Computed values

Calculations on Al₂LuSbTe₆ (Pm) with r2SCAN+D3 yield a net magnetic moment μ of 0.00 μ_B/atom.